DFT results

| crystal | symmetry | system | method | change in total cell magnetisation on addition of one oxygen atom [μB] |
|---|---|---|---|---|
| Ti₃Os₅Ge₂ | #166 | interstitial oxygen (Oᵢ) | BEEF-vdW | 0.00 |
| Zr2Ge | I4/mcm | interstitial O | DFT-r2SCAN | 0.00 |
| Nb5MoSb2 | P42/nnm | interstitial O | DFT-r2SCAN | 0.00 |
| Sc3Ti3N5 | C2/m | interstitial O | DFT-r2SCAN | 0.00 |
| Nb₅Re₃ | #229 | interstitial oxygen (Oᵢ) | revTPSS | 0.00 |